Calculated properties

Q: What does DFT (r2SCAN) give for KSb2 (Fd-3m)?
A: The bulk elastic modulus is 36 GPa.